| formula | case | method | remark | reaction barrier from the adsorbed state [eV] | ETS − E(separated reactants) [eV] |
|---|---|---|---|---|---|
| chlorinated monoclinic HfO2(-111), with 2.3 terminal Cl and 6.9 bridging Cl per nm² | reaction Cl* + Hf(NMe2)4 → NMe2* + HfCl(NMe2)3 (Hf(NMe2)4 = tetrakis(dimethylamido)hafnium), 1.31 nm² cell | rev-vdW-DF2//r2SCAN+rVV10 | r2SCAN+rVV10 missed its lab check on barriers; a lower path may exist; includes the strain of a crowded layer | 1.34 | 0.70 |
| TiN(111), with a full layer of NH in the places of the next N | reaction Mo(CO)6 → Mo(CO)5* + CO, 0.93 nm² cell | RPBE//r2SCAN+rVV10 | r2SCAN+rVV10 missed its lab check on barriers; a lower path may exist | 1.49 | 1.71 |